Simulation summary

Q: What does LDA give for Ti7Mo6 (space group R-3m)?
A: The computed band gap is 0.0 eV.

Q: What does r2SCAN+rVV10 give for NbW2Mo4 (space group I4mm) (remark: doubtful: it includes the strain energy of another functional's geometry)?
A: The formation energy is 0.0 eV per atom.

Q: What does r2SCAN give for Cu3CdHfO6 (space group R3m)?
A: The magnetic moment is 0.3 μB per atom.

Task: estimate the vdW-DF2 result for MgNiN (space group P4/mmm).
Answer: volume 12 Å³ per atom

Task: estimate the r2SCAN+rVV10 result for ScBN2 (space group Pmma).
Answer: electron effective mass 0.33 electron masses

Task: estimate the TASK result for Ho2CN2O2 (space group P-3m1) (at p = 20 GPa).
Answer: magnetic moment 1.1 μB per atom

Task: estimate the optB88-vdW result for FeCo6Pd (space group Pmm2).
Answer: density of states within about 0.2 eV of the Fermi level 0.949 states/eV per atom, spin polarisation near the Fermi level -66.98 % and largest spin moment on one atom 2.569 μB

Q: What does PBEsol give for HfMo6P4 (space group P-6m2) (at p = 3 GPa)?
A: The volume is 14 Å³ per atom.